Computed values

Compound, Symmetry, Theory, Result
Nb3Te4, C2/m, r2SCAN, density of states at the Fermi level 0.16 per eV per atom
Ba8SrAg2, C2/m, r2SCAN, ΔE_f 0.0 eV atom⁻¹